- the reaction CH2CHCC* → CHCHCC* + H* on Mo(111): harmonic transition-state theory on r2SCAN+rVV10//rev-vdW-DF2 (remark: the same calculation in rev-vdW-DF2 missed its lab check on barriers) log₁₀ of the forward rate constant kf (s⁻¹) at 200 °C 6.5, log₁₀ of the forward rate constant kf (s⁻¹) at 300 °C 7.6, log₁₀ of the forward rate constant kf (s⁻¹) at 400 °C 8.4, log10 of the reverse rate coefficient in s⁻¹ per surface site at 300 °C, for unit coverages of the reacting species 3.9
- pair of neutral As and Sb atoms in vacuum, lowest electronic state found, classical scattering, repulsive part of the potential, vs. center-of-mass energy: scalar-relativistic Hartree-Fock (remark: not checked against measurements) MTCS at 100 eV 4.83 Å², MTCS at 300 eV 3.05 Å², MTCS at 1000 eV 1.71 Å², MTCS at 3000 eV 0.887 Å²
- 3C-silicon carbide (space group F-43m), molybdenum-for-carbon substitution, q = +2, Mo relaxed off-site, no electron–phonon scattering, defect density 1e20 cm⁻³, T = 300 K, relaxation time approximation: PBEsol (partly with r2SCAN force constants) + T-matrix and Boltzmann transport (remark: the same calculation in r2SCAN missed its lab check on dopants that give free carriers; the defect's scattering is probably a little low; may not be converged in the phonon mesh; from a small supercell, whose images affect the defect strongly) phonon frequency at 50% thermal conductivity accumulation 1.8 THz, phonon MFP at 50% thermal conductivity accumulation 2400 nm
- clean m-HfO2(-111), one impact of a neutral 25 eV Cl atom, incident along the normal, aimed at a point 0.1 Å from the highest Hf atom, on a line that passes 1.69 Å from O at the top and 0.10 Å from Hf 0.9 Å below the top, slab at 0 K, at the moment of the greatest force on the projectile: r2SCAN molecular dynamics (remark: one trajectory, not a mean) force on the bombarding species 83.0 eV/Å, distance between the projectile and the nearest Hf atom 1.51 Å, depth of the impinging particle referenced to the topmost atom of the host (positive downwards) -0.56 Å, projectile kinetic energy 0.27 eV
- rutile TiO2 supercell (16 formula units) with 1 Al substituting for Ti and 1 F for O, most stable of the configurations tested, unstressed, monoclinic Cm, axes as in ideal rutile with a ≤ b: DFT-PBEsol (remark: the same calculation in r2SCAN+rVV10 missed its lab check; the cell is polar, so this may be a frozen ferroelectric's response; undoped rutile TiO2 comes out much too soft) ω_soft (E ∥ a) 63 cm⁻¹, soft-mode frequency along the b axis 63 cm⁻¹, frequency of the soft mode polarized along c 57 cm⁻¹, soft-mode fraction of the ionic dielectric constant along a 0.31, Δε_soft/ε_ion along b 0.31, fractional soft-mode contribution to ε_ion along c 0.70
- the gas-phase dissociative electron attachment e⁻ + RuH(CO)2 → Ru(CO)2⁻ + H: ωB97M-V//ωB97X-D3(BJ) (remark: not checked against measurements; unsure, as CCSD(T) disagrees) thermochemical threshold at 0 K 1.63 eV
- amorphous SiO2 with 4.1×10¹⁴ OH/cm², reaction Ru(chd)(CO)3 → Ru(chd)(CO)2* + CO (Ru(chd)(CO)3 = tricarbonyl(1,3-cyclohexadiene)ruthenium), 1.45 nm² of surface per supercell: r2SCAN+rVV10 (remark: not checked against measurements; one patch of a glass that a learned potential made; the slab has a lower form) reaction energy before product desorption, relative to the separated reactants 0.77 eV, overall reaction energy, separated reactants to separated products 0.91 eV, energy required to desorb the gaseous product 0.13 eV
- clean Si(001)-(2×1) with a top layer of Sb, neutral Ga atom on Si's site, slab model with a 2.36 nm² lateral cell: RPBE//r2SCAN+rVV10 (remark: r2SCAN+rVV10 missed its lab check; includes a rearrangement of the surface; its electronic state is in doubt) ΔE(9→3) under a dimer row, negative when favorable 0.10 eV
- rutile SnO2 (space group P42/mnm), Ca on Sn's site, charge -2, no free-carrier scattering, 1e20 defects/cm³, averaged over directions: PBEsol (partly with r2SCAN force constants) + T-matrix and Boltzmann transport (remark: the same calculation in r2SCAN missed its lab check on dopants that give free carriers; the defect's scattering is probably a little low) relative lowering of the 300 K lattice thermal conductivity 19 %, 1/κ_defective − 1/κ_pristine at room temperature 6.3 m K/kW
- (2×1)-reconstructed Si(100) surface with each dimer atom capped by a single H, etch step (*Si)2(*SiH)CH + HCl(g) → (*Si)(*SiH)CH2 + *SiCl (HCl breaking the C-Si back bond; C in place of the reacting Si atom), simulation box with 1.18 nm² in-plane area: r2SCAN+rVV10 C–H distance of the newly created bond at the product geometry 1.09 Å, Si–Cl distance of the newly created bond at the product geometry 2.16 Å
- HfO2/SiO2 on Si(001) (model 2), O atom (bonded to 2 Si at 1.62 to 1.67 Å with an angle of 144°; 3.0 Å from the defect's centre; 1.0 Å into the amorphous SiO2 from the Si/SiO2 interface at the channel's upper face) at a Si dangling bond (backed by three Si) (charge 0; spin moment 1 μB; 0.8 Å into the Si from the Si/SiO2 interface at the channel's upper face) in a stack: HSE06 ΔSCF (remark: atoms' shifts narrowly missed their lab check; one small model of the interface; the mean of any spin-split line) O 1s chemical shift relative to the same atom in the absence of the defect -0.03 eV
- aluminum arsenide (space group F-43m), under (111)[11-2] shear, all other stress components relaxed: DFT-r2SCAN shear-induced dilatation at 21% shear strain -1.5 %, shear-induced dilatation at 24.5% shear strain -2.1 %, shear-induced dilatation at 28% shear strain -2.7 %, shear-induced dilatation at 31.5% shear strain -3.5 %, shear-induced dilatation at 35% shear strain -4.4 %, shear-induced dilatation at 38.5% shear strain -5.4 %